Relaxed structures from a DFT study of Co (P63/mmc); in shear on (10-10) along [0001]

They can include metastable forms, forms that only their symmetry keeps from distorting, and reference structures, such as a clean host or a free molecule. Many lattices were held, and may come from another functional.

The crystal (Co, net moment 3.1 μB), relaxed in PBEsol with its shear strain held at 1.4% and its other strains free:
{"group": "C2/m", "cell": {"a": 4.257, "b": 2.458, "c": 3.97, "beta": 90.8}, "sites": [["Co", "4i", 0.1668, 0.5, 0.25]]}

The crystal (Co, net moment 3.1 μB), relaxed in PBEsol with its shear strain held at 3.5% and its other strains free:
{"group": "C2/m", "cell": {"a": 4.257, "b": 2.459, "c": 3.972, "beta": 92.01}, "sites": [["Co", "4i", 0.1674, 0.5, 0.2499]]}

The crystal (Co, net moment 3.1 μB), relaxed in PBEsol with its shear strain held at 7% and its other strains free:
{"group": "C2/m", "cell": {"a": 4.254, "b": 2.464, "c": 3.98, "beta": 94.02}, "sites": [["Co", "4i", 0.1706, 0.5, 0.2494]]}

The crystal (Co, net moment 3.2 μB), relaxed in PBEsol with its shear strain held at 10.5% and its other strains free:
{"group": "C2/m", "cell": {"a": 4.236, "b": 2.48, "c": 3.997, "beta": 96.06}, "sites": [["Co", "4i", 0.1794, 0.5, 0.7473]]}

The crystal (Co, net moment 3.2 μB), relaxed in PBEsol with its shear strain held at 14% and its other strains free:
{"group": "C2/m", "cell": {"a": 4.176, "b": 2.522, "c": 4.021, "beta": 98.2}, "sites": [["Co", "4i", 0.1988, 0.5, 0.2454]]}

The crystal (Co, net moment 3.2 μB), relaxed in PBEsol with its shear strain held at 8.75% and its other strains free:
{"group": "C2/m", "cell": {"a": 4.25, "b": 2.47, "c": 3.986, "beta": 95.03}, "sites": [["Co", "4i", 0.1737, 0.5, 0.2485]]}

The crystal (Co, net moment 3.2 μB), relaxed in PBEsol with its shear strain held at 12.25% and its other strains free:
{"group": "C2/m", "cell": {"a": 4.209, "b": 2.5, "c": 4.009, "beta": 97.12}, "sites": [["Co", "4i", 0.1883, 0.5, 0.746]]}

The crystal (Co, net moment 3.2 μB), relaxed in PBEsol with its shear strain held at 11.37% and its other strains free:
{"group": "C2/m", "cell": {"a": 4.224, "b": 2.489, "c": 4.003, "beta": 96.58}, "sites": [["Co", "4i", 0.1835, 0.5, 0.7466]]}

The crystal (Co, net moment 3.2 μB), relaxed in PBEsol with its shear strain held at 10.94% and its other strains free:
{"group": "C2/m", "cell": {"a": 4.231, "b": 2.484, "c": 4.0, "beta": 96.32}, "sites": [["Co", "4i", 0.1813, 0.5, 0.2469]]}

The crystal (Co, net moment 3.2 μB), relaxed in PBEsol with its shear strain held at 9.69% and its other strains free:
{"group": "C2/m", "cell": {"a": 4.243, "b": 2.475, "c": 3.991, "beta": 95.58}, "sites": [["Co", "4i", 0.1766, 0.5, 0.7479]]}

The crystal (Co, net moment 3.5 μB), relaxed in r2SCAN with its shear strain held at 1.4% and its other strains free:
{"group": "C2/m", "cell": {"a": 4.273, "b": 2.472, "c": 4.036, "beta": 90.8}, "sites": [["Co", "4i", 0.1689, 0.5, 0.743]]}

The crystal (Co, net moment 3.5 μB), relaxed in r2SCAN with its shear strain held at 3.5% and its other strains free:
{"group": "C2/m", "cell": {"a": 4.268, "b": 2.477, "c": 4.039, "beta": 92.01}, "sites": [["Co", "4i", 0.1723, 0.5, 0.2429]]}

The crystal (Co, net moment 3.5 μB), relaxed in r2SCAN with its shear strain held at 7% and its other strains free:
{"group": "C2/m", "cell": {"a": 4.259, "b": 2.487, "c": 4.048, "beta": 94.03}, "sites": [["Co", "4i", 0.179, 0.5, 0.7427]]}

The crystal (Co, net moment 3.5 μB), relaxed in r2SCAN with its shear strain held at 5.25% and its other strains free:
{"group": "C2/m", "cell": {"a": 4.264, "b": 2.481, "c": 4.043, "beta": 93.02}, "sites": [["Co", "4i", 0.1755, 0.5, 0.2428]]}

The crystal (Co, net moment 3.5 μB), relaxed in r2SCAN with its shear strain held at 6.12% and its other strains free:
{"group": "C2/m", "cell": {"a": 4.262, "b": 2.484, "c": 4.045, "beta": 93.52}, "sites": [["Co", "4i", 0.1772, 0.5, 0.2427]]}

The crystal (Co, net moment 3.5 μB), relaxed in r2SCAN with its shear strain held at 7.88% and its other strains free:
{"group": "C2/m", "cell": {"a": 4.255, "b": 2.491, "c": 4.05, "beta": 94.54}, "sites": [["Co", "4i", 0.181, 0.5, 0.2426]]}

The crystal (Co, net moment 3.5 μB), relaxed in r2SCAN with its shear strain held at 9.63% and its other strains free:
{"group": "C2/m", "cell": {"a": 4.242, "b": 2.503, "c": 4.056, "beta": 95.57}, "sites": [["Co", "4i", 0.1862, 0.5, 0.2427]]}

The crystal (Co, net moment 3.5 μB), relaxed in r2SCAN with its shear strain held at 9.19% and its other strains free:
{"group": "C2/m", "cell": {"a": 4.248, "b": 2.498, "c": 4.055, "beta": 95.31}, "sites": [["Co", "4i", 0.1845, 0.5, 0.7426]]}

The crystal (Co, net moment 3.5 μB), relaxed in r2SCAN with its shear strain held at 8.75% and its other strains free:
{"group": "C2/m", "cell": {"a": 4.251, "b": 2.495, "c": 4.054, "beta": 95.05}, "sites": [["Co", "4i", 0.1832, 0.5, 0.7426]]}

The crystal (Co, net moment 3.3 μB), relaxed in RPBE with its shear strain held at 1.4% and its other strains free:
{"group": "C2/m", "cell": {"a": 4.358, "b": 2.517, "c": 4.072, "beta": 90.8}, "sites": [["Co", "4i", 0.1668, 0.5, 0.75]]}

The crystal (Co, net moment 3.3 μB), relaxed in RPBE with its shear strain held at 3.5% and its other strains free:
{"group": "C2/m", "cell": {"a": 4.358, "b": 2.518, "c": 4.074, "beta": 92.01}, "sites": [["Co", "4i", 0.1676, 0.5, 0.2499]]}

The crystal (Co, net moment 3.3 μB), relaxed in RPBE with its shear strain held at 7% and its other strains free:
{"group": "C2/m", "cell": {"a": 4.351, "b": 2.526, "c": 4.083, "beta": 94.02}, "sites": [["Co", "4i", 0.172, 0.5, 0.2485]]}

The crystal (Co, net moment 3.3 μB), relaxed in RPBE with its shear strain held at 10.5% and its other strains free:
{"group": "C2/m", "cell": {"a": 4.316, "b": 2.555, "c": 4.1, "beta": 96.09}, "sites": [["Co", "4i", 0.1849, 0.5, 0.2456]]}

The crystal (Co, net moment 3.3 μB), relaxed in RPBE with its shear strain held at 5.25% and its other strains free:
{"group": "C2/m", "cell": {"a": 4.356, "b": 2.521, "c": 4.078, "beta": 93.01}, "sites": [["Co", "4i", 0.169, 0.5, 0.2495]]}

The crystal (Co, net moment 3.3 μB), relaxed in RPBE with its shear strain held at 6.12% and its other strains free:
{"group": "C2/m", "cell": {"a": 4.354, "b": 2.523, "c": 4.08, "beta": 93.51}, "sites": [["Co", "4i", 0.1704, 0.5, 0.2491]]}

The crystal (Co, net moment 3.3 μB), relaxed in RPBE with its shear strain held at 9.63% and its other strains free:
{"group": "C2/m", "cell": {"a": 4.328, "b": 2.545, "c": 4.096, "beta": 95.57}, "sites": [["Co", "4i", 0.1811, 0.5, 0.2462]]}

The crystal (Co, net moment 3.3 μB), relaxed in RPBE with its shear strain held at 8.75% and its other strains free:
{"group": "C2/m", "cell": {"a": 4.336, "b": 2.538, "c": 4.092, "beta": 95.05}, "sites": [["Co", "4i", 0.1779, 0.5, 0.2469]]}
